When NaCuTiF$_7$ (Imma, #74) (element: Na) is calculated with r²SCAN, the average sodium binding energy E$_b$ is 5.78 eV per atom, the V$_{avg}$ for 100% Na extraction is 5.78 V, the volume expansion on Na insertion, relative to the empty host is 18.3 %, the ΔE vs. competing phases (all Na extracted) is 48 meV per atom and the energy per unit mass of cathode active material vs. Na is 579 Wh/kg.
We ran r²SCAN on NaTiF$_4$ (Pbcn, #60) and found that its average sodium binding energy E$_b$ is 2.96 eV per atom, its volume expansion on Na insertion, relative to the empty host is 26.1 %, its V$_{avg}$ for 100% Na extraction is 2.96 V, its ΔE vs. competing phases (all Na extracted) is 47 meV per atom and its energy above hull (E$_{hull}$) of the Na-free host framework is 47 meV per atom.
We ran HSE06 on natrophilite (NaMnPO$_4$) (element: Na) and found that its average sodium binding energy E$_b$ is 3.25 eV per atom, its V$_{avg}$ for 100% Na extraction is 3.25 V, its volume expansion on Na insertion, relative to the empty host is 17.5 %, its calculated electronic band gap of the fully Na-deintercalated structure is 3.18 eV and its energy per unit mass of cathode active material vs. Na is 504 Wh/kg.
When NaTiV2O6 (C2/m) (element: Na) is calculated with r²SCAN+U, the average sodium binding energy E$_b$ is 2.19 eV per atom, the V$_{avg}$ for 100% Na extraction is 2.19 V, the volume expansion on Na insertion, relative to the empty host is 2.1 %, the ΔE vs. competing phases (all Na extracted) is 20 meV per atom and the largest strain induced by complete sodium deinsertion is 1.6 %.
When clinopyroxene NaMnGe$_2$O$_6$ (element: Na) is calculated with r²SCAN+U, the average sodium binding energy E$_b$ is 4.02 eV per atom, the V$_{avg}$ for 100% Na extraction is 4.02 V, the volume expansion on Na insertion, relative to the empty host is 8.1 %, the ΔE vs. competing phases (all Na extracted) is 122 meV per atom and the V$_{avg}$ for complete Na removal is 4.02 V.
We ran r²SCAN on Na$_2$Mn(SO$_4$)F$_2$ (P$\bar{1}$, #2) (element: Na) and found that its average sodium binding energy E$_b$ is 3.97 eV per atom, its V$_{avg}$ for 100% Na extraction is 3.97 V, its volume expansion on Na insertion, relative to the empty host is 25.2 %, its ΔE vs. competing phases (all Na extracted) is 31 meV per atom and its energy per unit mass of cathode active material vs. Na is 907 Wh/kg.